{"formula": "H3PO4/H3O⁺ pathway for Si–N cleavage of the SiO_xN_y model cluster Si(OSiH3)3-NHSiH3 in water", "case": "associative reaction path, 1 M etchant as a preformed complex, 3 added explicit waters", "xc": "ωB97M-V/SMD//B3LYP-D4", "remark": "this method missed its lab check; the change with temperature is unreliable; ωB97M-V's Si-N barriers are far below those from measured etch rates", "activation free energy at 80 °C (largest rise from the reactants or any earlier minimum) [kJ mol⁻¹]": 49.8, "log10(k_Eyring/s⁻¹) per bond at 80 °C with 1 mol/L pre-associated etchant": 5.5, "activation free energy at 160 °C (largest rise from the reactants or any earlier minimum) [kJ mol⁻¹]": 67.2, "log10(k_Eyring/s⁻¹) per bond at 160 °C with 1 mol/L pre-associated etchant": 4.8}
{"formula": "Cl_O defect in a-In-Ga-Zn-O with a cation ratio of In:Ga:Zn = 5:1:6", "case": "E_F − E_CBM = 0, vs. ½Cl2 and ½O2", "xc": "HSE06", "remark": "a learned potential made the glass; not checked against measurements; the sites that gave a value needn't be typical; some sites trap no further electrons; some of its traps are shallow in r2SCAN, and may ionise in a larger cell", "σ(E_f) over sites, q = -1 [eV]": 0.42}
{"formula": "a-SiO2 between two TiN(001) contacts (1.7 extra O/nm²)", "case": "O atom (bonded to 1 Si at 1.62 Å, 1 Al at 1.82 Å and 1 Ti at 2.23 Å; bonded to the added Al; 2.2 Å into the amorphous SiO2 from the electrode's outer plane) at Al on N's site (2.0 Å into the amorphous SiO2 from the electrode's outer plane) in a stack", "xc": "r2SCAN", "remark": "one small model of the interface; atoms move off their sites", "Bader partial charge q of oxygen (ground state) [e]": -1.69, "occupancy gain of the atom carrying the core hole (states within about ±1 eV of E_F)": 0.00}
{"formula": "adsorbed Fe cluster of size n = 6 on Rh(111)", "case": "without surface reaction", "xc": "PBEsol", "remark": "the same calculation in r2SCAN+rVV10 missed its lab check", "relative energy of the upright or heaped isomer with respect to the flat-lying isomer [eV]": 0.57}